Computed values

formula, space group, system, theory, result
YAlN2, R-3m, on the lattice of InAlN2, PBEsol, avg. NN distance rNN 2.137 Å; avg. NN distance at the Y site (6 neighbors) 2.294 Å
Se2MoO9, "Cmmm, #65", P = 9 GPa, LDA, average DOS within approximately ±0.4 eV of the Fermi level 0.245 states/eV per atom
A-type dipraseodymium trioxide, -, "(10-10) biaxial strain, ε∥ = +2%, ε⊥ = 0", PBE, average DOS within approximately ±0.2 eV of the Fermi level 1.984 states/eV per atom; near-EF spin polarization 100 %; maximum spin magnetic moment on a single atom 1.883 Bohr magnetons; strain-induced change in total energy 8.749 meV atom⁻¹; average in-plane stress (tensile positive) 4.564 GPa
CuInW2O8, "C2/c, #15", strained +2.25% in shear between [001] and [010], PBEsol, reciprocal of the direction-averaged inverse hole effective mass 1.586 m0; strain-induced change in total energy 1.205 meV atom⁻¹; τ 1.477 GPa